Computed values

With HSE06+D3(BJ), we obtain for substitutional S on the O site near the interface of amorphous SiO2 on monolayer MoS2 (2-coordinated site (all Si) in amorphous SiO2, 2.5 Å away from interface 2) (remark: one site in one model; shallow levels aren't counted) a charge state stable throughout the bandgap of single-layer MoS2 of 0.00 e.